4H-SiC, point defect Fe$_{Si}$, 4H polytype, charge -1, spin 5/2, on the hexagonal site of Si, about C3v symmetry, nucleus: C with 4 Si at 1.88 to 1.89 Å, 4.76 Å from the atom with the most spin, mean of 3 alike by DD-PBE0 on HSE06 geometries → isotropic ¹³C hyperfine coupling a 2.12 MHz, axial ¹³C hyperfine coupling b (A∥ = a + 2b) 0.45 MHz, net spin on the atom (in its Voronoi cell) 0.015 electrons